First-principles data

MgCdZnS3 (Cm) by r²SCAN+D3(BJ)-ATM -> V/N 22.2 Å³/atom